Simulation summary

When a neutral oxygen-site vacancy (VO) (6-fold site) in A-type yttrium oxide [P-3m1] (Y-rich limit, 30-atom supercell) is calculated with DFT (PBEsol), the defect formation energy is 0.22 eV. When Pt2LiAg3H4 [C2] is calculated with SCAN (remark: doubtful: it includes the strain energy of another functional's geometry), the energy of mixing from PtAg2H2 and PtLi2H2 in the Immm structure is 11.57 meV/atom. When the (11-20) surface of CdSnPAs [R3m] (8.5 Å film) is calculated with optB88-vdW, the electron affinity is 4.73 eV. We ran DFT (PBE) on a sheet of PtSeTe [P3m1] (4 layers) and found that its density of states within about 0.2 eV of the Fermi level is 0.299 states/eV per atom.